Computed values

| Formula | Space group | System | Functional | Remark | Result |
|---|---|---|---|---|---|
| gallium(III) antimonide | - | interstitial magnesium, charge +2, defect conc. 1E20 cm-3, w/o free-carrier scattering | PBEsol (partly with r2SCAN force constants) + T-matrix and Boltzmann transport | the same calculation in r2SCAN missed its lab check on dopants that give free carriers; the defect's scattering is probably a little low; the host's gap nearly or wholly closes in this functional | lattice thermal conductivity κ_L at 300 K for a boundary mean free path of 20 nm 3.35 W/(m·K); lattice thermal conductivity κ_L at 300 K for a boundary mean free path of 100 nm 7.04 W/(m·K); lattice thermal conductivity κ_L at 300 K for a boundary mean free path of 1000 nm 14.6 W/(m·K) |
| bare (110)-oriented In0.5Ga0.5As surface | - | recoil ejection of In from the surface, 6.059 eV In recoil perpendicular to and away from the surface, site 0.71 Å below the outermost atom, 3 In–As surface bonds, cell area 1.46 nm², 0 K, one run | r2SCAN molecular dynamics | - | instantaneous restoring force experienced by In at time 147.81 fs 0.89 eV/Å; instantaneous restoring force experienced by In at time 179.23 fs 0.81 eV/Å; instantaneous restoring force experienced by In at time 208.63 fs 0.62 eV/Å; instantaneous restoring force experienced by In at time 244.63 fs 0.27 eV/Å |
| amorphous gallium-zinc oxide (1:5 Ga:Zn) | - | O atom (bonded to 5 Zn at 1.96 to 2.37 Å), pristine, quenched model 6 | LAK on r2SCAN geometries | such values missed their lab check; a learned potential made the glass | ¹⁷O NMR quadrupolar coupling parameter C_Q -2.55 MHz |
| InGaZnO4 (amorphous, low density, 5.53 g/cm³) | - | O atom (bonded to 2 Ga and 1 Zn; to 1 In, 2 Ga and 1 Zn without the defect; 3.92 Å from the defect) at an O vacancy with one H 2.7 Å away (charge -1; as H on metal; the missing O was bonded to 2 In and 1 Zn; the metals nearest to the vacant site are Zn at 1.7 Å, In at 1.7 Å, In at 2.3 Å, Zn at 3.2 Å and In at 3.3 Å) | LAK on r2SCAN geometries | such values missed their lab check; a learned potential made the glass; metals trap two of the electrons, and in HSE06 such forms are almost never as stable as charge +1; the sign means little, as η is near 1 | ¹⁷O NMR quadrupolar coupling parameter C_Q 2.53 MHz |
| ordered inverse spinel dizinc stannate | No. 91 | interstitial silicon | DD-RSH-CAM | the guest may have taken a host atom's site; this charge state isn't settled | Si–O nearest-neighbour bond length for charge +4 1.77 Å |
| amorphous In-Zn oxide (In:Zn = 1:5) | - | O atom (neighbours Zn at 1.98 Å (which has 4 O), Zn at 2.05 Å (4 O), Zn at 2.05 Å (4 O), In at 2.22 Å (5 O); 2.46 Å from the defect) at an O vacancy (charge +2; the missing O was bonded to 1 In and 3 Zn; nearest metals Zn at 2.2 Å, In at 2.3 Å, Zn at 2.3 Å, Zn at 2.5 Å and Zn at 3.3 Å) | r2SCAN ΔSCF | not checked against measurements; a learned potential made the glass; without the cell's charged background, about 0.2 eV higher per unit of positive charge | E_B(O 1s) − ⟨E_B(O 1s, defect-free film)⟩ 0.34 eV |
| the reactant complex of the gas-phase oxidative addition Ru(chd)(CO)2 + PH3 → RuH(PH2)(chd)(CO)2 | - | singlet; chd: 1,3-cyclohexadiene | PW6B95-D3(BJ)//ωB97X-D3(BJ) | not checked against measurements | ΔH(298 K) relative to separated reactants -142.6 kJ mol⁻¹ |
| stepped silicon (001)-(2×1) surface, rebonded SB edge structure, all other surface sites capped by H | - | reaction SiH3Cl(g) → SiH2Cl* + H* (dissociative adsorption) at the two atoms of the upper terrace's last dimer (bare Si and bare Si), 4.73 nm² surface cell | transition-state theory on r2SCAN+rVV10 | this method missed its lab check on barriers | log₁₀ of the first-order rate constant for reaction from the adsorbed state, in s⁻¹, at 800 °C 9.7 |
| (110)-oriented germanium with hydrogen surface termination outside the reaction site | - | band of the wag of BH2 bonded to two Ge (one mode per cell) at the reacting site after the step B2H6(g) → BH3* + BH3(g) (at two bonded surface atoms (bare Ge and bare Ge)), cell area 1.4 nm² | r2SCAN+rVV10 | not checked against measurements; the product may have lower forms | IR intensity per cell with the field normal to the surface 1.2 km/mol |
| gallium mononitride | - | beryllium-on-gallium substitution complexed with a boron-on-gallium substitution, charge 0, spin 1/2, about Cs symmetry, nucleus: Ga with 4 N at 1.92 to 2.01 Å, 2.01 Å from the atom with the most spin, mean of 2 alike | DD-PBE0 on HSE06 geometries | the isotropic part lacks core polarization | A_iso(⁶⁹Ga) -85.7 MHz; anisotropic part (A∥ − a_iso)/2 of the ⁶⁹Ga hyperfine interaction -1.24 MHz |
| Pt(CH3)2(CO)2* + O* -> Pt(CH2)(CH3)(CO)2* + OH* on Pt (111) | - | - | rev-vdW-DF2 | this method missed its lab check | E_act vs. separately adsorbed reactants 1.47 eV |
| amorphous gallium-zinc oxide (1:2 Ga:Zn) | - | O atom (bonded to 1 Ga and 3 Zn; 3.38 Å from the defect) at an O vacancy (charge +2; the missing O was bonded to 4 Zn; nearest metals Zn at 1.9 Å, Zn at 2.1 Å, Zn at 2.4 Å, Zn at 3.0 Å and Zn at 3.3 Å) | DFT-r2SCAN | such values missed their lab check; a learned potential made the glass | ¹⁷O NMR quadrupolar coupling parameter C_Q -1.46 MHz; η (EFG) 0.88 |
| α-cristobalite SiO2(101) slab bearing 4.9 single silanols (≡Si-OH) per square nanometer of surface | - | band of the symmetric Si-C stretch of CH3 bonded to Si (mixed with the symmetric Si-O stretch of O bonded to two Si; one mode per cell) at the reacting site before the step O-SiMe3* + AlCl3 → O-AlCl2* + SiMe3Cl (earlier: SiMe3(NMe2) binds at O-H and loses NMe2 as HNMe2), cell area 1.6 nm² | rev-vdW-DF2 | not checked against measurements; less sure, as it couples to atoms that were held | IR intensity per cell with the field normal to the surface 4.4 km/mol |
| bare rutile SnO2(110) | - | ordered monolayer of the carboxylic acid C13H10O2 (R-COOH → RCOO* + H*, R = biphenyl-4-yl, H* on a surface anion) | BEEF-vdW on rev-vdW-DF2 geometries | not checked against measurements; sensitive to the slab's thickness; a small difference, which magnifies errors | energy change per molecule added on taking the packing density from 2.33 to 3.11 per nm² (negative if energy is released) -2.0 eV |
| amorphous GaF3 | - | ligand transfer F* + TiCl4 → Cl* + TiFCl3, which hands Cl to a top Ga atom (originally bonded to 5 F), 1.39 nm² surface cell | ωB97M-V//r2SCAN+rVV10 | not checked against measurements; one site of one small amorphous model | energy of reaction between the separated reactants and the separated products -0.64 eV; final-state energy before desorption, relative to the separated reactants -1.19 eV; product desorption energy 0.54 eV |
| Fe_1 on monolayer MoTe2 | - | unreacted with the surface | rev-vdW-DF2 | the same calculation in r2SCAN+rVV10 missed its lab check; an atom lies within the surface | adatom binding energy E_b, free-atom reference (positive = bound) 3.71 eV |